First-principles data

r²SCAN+rVV10 run on OH adsorbed on fluorinated MgO(111), with 13.1 bridging F per nm², coverage 1.09 per nm², intact (remark: not checked against measurements) finished: adsorption energy (negative if bound) = -0.13 eV
rev-vdW-DF2 run on pyridine adsorbed on the clean Re(0001) surface, coverage 0.95 per nm², intact (remark: the same calculation in r2SCAN+rVV10 missed its lab check) finished: adsorption energy (negative if bound) = -2.24 eV
r²SCAN+rVV10//rev-vdW-DF2 run on CuI adsorbate on the Al termination of θ-CuAl2(001) with an existing hydrogen adlayer of 19.2 atoms nm⁻², 1.46 nm² cell (remark: the same calculation in rev-vdW-DF2 missed its lab check on clean surfaces) finished: adsorption energy (negative if bound) = -4.02 eV, change in adsorption energy from the clean surface (positive if weaker) = -0.52 eV
RPBE-D3//r²SCAN+rVV10 run on substrate-free MoS2 monolayer with sulfur vacancies on 1/16 of its top-face S sites and adsorbed MoCl5, coverage 0.72 per nm², intact (remark: not checked against measurements; the gap nearly closes, so it's sensitive to the cell and method; at best metastable, as a reacted form is lower in r2SCAN+rVV10) finished: adsorption energy (negative if bound) = -0.72 eV
rev-vdW-DF2 run on Al(CH3)F2 on the Al-terminated (100) surface of NiAl (remark: this method missed its lab check) finished: adsorption energy (negative if bound) = -2.52 eV, formation energy (against Al(s), CH4(g), HF(g) and H2(g)) = -4.57 eV
rev-vdW-DF2 run on SiH3Cl on Si-terminated tetragonal WSi2(112) in the presence of preadsorbed chlorine (8.0 × 10¹⁴ atoms/cm²), 1.24 nm² cell (remark: this method missed its lab check on clean surfaces; the surface itself rearranges; the layer has a lower arrangement that the search missed; may include a further rebuilding of the surface) finished: adsorption energy (negative if bound) = -0.30 eV, change in adsorption energy from the clean surface (positive if weaker) = 0.03 eV
RPBE//rev-vdW-DF2 run on Si2H6 adsorbed on Si-terminated NiSi2(111) precovered with 1.7 PF3 per nm², 1.15 nm² cell (remark: the same calculation in rev-vdW-DF2 missed its lab check on clean surfaces) finished: adsorption energy (negative if bound) = 0.20 eV, change in adsorption energy from the clean surface (positive if weaker) = 0.00 eV
r²SCAN+rVV10 run on O3 adsorbed on β-Si3N4(0001) with 6.0 Si-H and 6.0 NH per nm², coverage 0.67 per nm², intact (remark: not checked against measurements; the gap nearly closes, so it's sensitive to the cell and method; at best metastable, as a reacted form is lower in r2SCAN+rVV10) finished: adsorption energy (negative if bound) = -0.51 eV
r²SCAN+rVV10//rev-vdW-DF2 run on MoI4 on Mo(110) with 14.3 preadsorbed Al atoms per nm², 1.12 nm² cell (remark: the same calculation in rev-vdW-DF2 missed its lab check on clean surfaces) finished: adsorption energy (negative if bound) = -4.57 eV
RPBE//rev-vdW-DF2 run on CH3 adsorbed on Si-terminated tetragonal MoSi2(112) precovered with 6.5 CH3 per nm², 1.24 nm² cell (remark: the same calculation in rev-vdW-DF2 missed its lab check on clean surfaces; the surface itself rearranges; the layer rearranges into a higher form than its reference, and a lower one may exist; the layer has a lower arrangement that the search missed; may include a further rebuilding of the surface) finished: adsorption energy (negative if bound) = -0.60 eV, change in adsorption energy from the clean surface (positive if weaker) = 1.89 eV
r²SCAN+rVV10 run on SiH2Cl2/InP(100)-(2×2), P dimers with one H apiece, coverage 0.72 per nm², intact (remark: not checked against measurements; at best metastable, as a reacted form is lower in r2SCAN+rVV10) finished: adsorption energy (negative if bound) = -0.50 eV
r²SCAN+rVV10//rev-vdW-DF2 run on Si2H6 on Ru(10-15) with 5.9 preadsorbed Si atoms per nm², 1.35 nm² cell (remark: the same calculation in rev-vdW-DF2 missed its lab check on clean surfaces; an adsorbate has partly split; an adsorbed state may be short-lived; it may split as it lands) finished: adsorption energy (negative if bound) = -3.82 eV
RPBE-D3//r²SCAN+rVV10 run on CF2 on GaAs(110) where each outermost Ga holds one OH and each outermost As holds one H, coverage 0.74 per nm², intact (remark: not checked against measurements; the surface is metastable, as it has a lower form; at best metastable, as a reacted form is lower in r2SCAN+rVV10; a bond of the surface opens) finished: adsorption energy (negative if bound) = -0.76 eV
r²SCAN+rVV10 run on B2H6 adsorbed on GaN(0001) with NH2 on 3/4 of the top Ga atoms and NH3 on the remaining 1/4, coverage 0.95 per nm², intact (remark: not checked against measurements; the slab has an unscreened polarization field) finished: adsorption energy (negative if bound) = -0.27 eV
rev-vdW-DF2 run on PF3 adsorbed on Ni-terminated δ-Ni2Si(100) (axes b < a < c) precovered with 8.6 SiCl per nm², 1.05 nm² cell (remark: this method missed its lab check on clean surfaces; the layer rearranges into a lower form than its reference) finished: adsorption energy (negative if bound) = -0.15 eV
RPBE//rev-vdW-DF2 run on NH3 adsorbed on Rh(111) precovered with 9.9 CO per nm², 1.01 nm² cell (remark: the same calculation in rev-vdW-DF2 missed its lab check on clean surfaces) finished: adsorption energy (negative if bound) = -0.56 eV, change in adsorption energy from the clean surface (positive if weaker) = 0.03 eV
r²SCAN+rVV10 run on PH3 on hydroxyl-covered monoclinic ZrO2 (-111) with μ1-OH, bridging OH and H2O densities of 2.3, 2.3 and 2.3 nm⁻², respectively, coverage 0.75 per nm², intact (remark: not checked against measurements) finished: adsorption energy (negative if bound) = -0.65 eV
RPBE//rev-vdW-DF2 run on atomic I adsorbed on Si-terminated Mo3Si(110) precovered with 8.9 Cl per nm², 1.35 nm² cell (remark: the same calculation in rev-vdW-DF2 missed its lab check on clean surfaces; the layer rearranges into a higher form than its reference, and a lower one may exist) finished: adsorption energy (negative if bound) = -0.03 eV, change in adsorption energy from the clean surface (positive if weaker) = 1.99 eV
r²SCAN+rVV10 run on SiHCl3 adsorbed on the clean Pt(111) surface, coverage 0.94 per nm², intact (remark: this method missed its lab check; at best metastable, as a reacted form is lower in r2SCAN+rVV10) finished: adsorption energy (negative if bound) = -0.69 eV
r²SCAN+rVV10 run on SiMe2(NMe2)2 adsorbed on hydroxylated monoclinic HfO2(001), with 7.6 bridging OH per nm², coverage 0.95 per nm², intact (remark: not checked against measurements) finished: adsorption energy (negative if bound) = -1.07 eV
r²SCAN+rVV10//rev-vdW-DF2 run on HCl on IrSi(011) (axes b < a < c), Si termination, precovered with 10.2 P per nm², 1.57 nm² cell (remark: the same calculation in rev-vdW-DF2 missed its lab check on clean surfaces) finished: adsorption energy (negative if bound) = -0.28 eV, change in adsorption energy from the clean surface (positive if weaker) = 0.11 eV
rev-vdW-DF2//r²SCAN+rVV10 run on CO on cubic (zinc-blende) ZnS(110) precovered with one H2S per top Zn site, of which one third is dissociated as SH + H, coverage 0.82 per nm², intact (remark: not checked against measurements; the surface is metastable, as it has a lower form) finished: adsorption energy (negative if bound) = -0.17 eV
RPBE//rev-vdW-DF2 run on CH3CH2I adsorbed on the Ir(111) surface precovered with 7.8 × 10^14 CO/cm², 1.03 nm² cell (remark: the same calculation in rev-vdW-DF2 missed its lab check on clean surfaces; the layer rearranges into a higher form than its reference, and a lower one may exist) finished: adsorption energy (negative if bound) = 0.60 eV, change in adsorption energy from the clean surface (positive if weaker) = 0.75 eV
r²SCAN+rVV10//rev-vdW-DF2 run on adsorbed AlCl3 on CoAl(110) (mixed Al/Co termination, PF3 precoverage 3.3 nm⁻²), 0.91 nm² cell (remark: the same calculation in rev-vdW-DF2 missed its lab check on clean surfaces; the slab's lower magnetic state isn't used) finished: adsorption energy (negative if bound) = -2.31 eV
RPBE-D3//r²SCAN+rVV10 run on aniline adsorbed on bare 4H-SiC(11-20), coverage 0.93 per nm², intact (remark: the same calculation in r2SCAN+rVV10 missed its lab check) finished: adsorption energy (negative if bound) = -3.94 eV
RPBE//rev-vdW-DF2 run on SiH2I2 adsorbed on Ru/Si-terminated CsCl-type RuSi(110) precovered with 16.5 Ru per nm², 0.97 nm² cell (remark: the same calculation in rev-vdW-DF2 missed its lab check on clean surfaces; the program warned about an electronic state; an adsorbed state may be short-lived; it may split as it lands) finished: adsorption energy (negative if bound) = -0.34 eV
RPBE//rev-vdW-DF2 run on atomic Cl adsorbed on Co/Si-terminated CoSi(100) precovered with 1.9 (EtCp) per nm², 1.56 nm² cell (remark: the same calculation in rev-vdW-DF2 missed its lab check on clean surfaces) finished: adsorption energy (negative if bound) = -3.11 eV
r²SCAN+rVV10//rev-vdW-DF2 run on SiH4(ads) on TiSi2(111) (C54 phase, Si-terminated, precovered with C6H6 at 1.7 × 10¹⁴ cm⁻²), 1.82 nm² cell (remark: the same calculation in rev-vdW-DF2 missed its lab check on clean surfaces; a pose with a barely broken bond is lower; an adsorbed state may be short-lived) finished: adsorption energy (negative if bound) = -0.20 eV
RPBE//rev-vdW-DF2 run on Al(C2H5)3 adsorbed on Al-terminated γ-TiAl(110) precovered with 6.6 C2H5 per nm², 1.37 nm² cell (remark: the same calculation in rev-vdW-DF2 missed its lab check on clean surfaces; the surface itself rearranges; an adsorbed state may be short-lived; may include a further rebuilding of the surface) finished: adsorption energy (negative if bound) = 0.37 eV
optB88-vdW//rev-vdW-DF2 run on HN(CH3)2 adsorbed on Al/Cu-terminated η2-CuAl(001) (axes b < c < a) (remark: the same calculation in rev-vdW-DF2 missed its lab check) finished: adsorption energy (negative if bound) = -1.46 eV, formation energy (against CH4(g), NH3(g) and H2(g)) = 0.42 eV
RPBE-D3//r²SCAN+rVV10 run on atomic N on fluorinated rutile-type GeO2(110) bearing 5.6 atop and 5.6 bridge-bonded F per nm², coverage 0.93 per nm² (remark: not checked against measurements; depends on the slab's thickness; at best metastable, as a reacted form is lower in r2SCAN+rVV10) finished: adsorption energy (negative if bound) = -0.07 eV, adsorption energy (against half a free N2 molecule) = 4.99 eV
ωB97M-V//r²SCAN+rVV10 run on Si(OEt)4 adsorbed on hydroxylated wurtzite ZnO(0001), with 5.6 bridging OH per nm², coverage 0.92 per nm², intact (remark: not checked against measurements; the slab has an unscreened polarization field; a bond of the surface opens) finished: adsorption energy (negative if bound) = -2.13 eV